Computed values

[PBEsol] YSeS [No. 8]: volume per atom = 23.9 Å³ per atom
[r2SCAN+rVV10] SrAlB2O6 [No. 148], at a pressure of 6 GPa: average DOS within approximately ±0.2 eV of the Fermi level = 0.771 states/eV per atom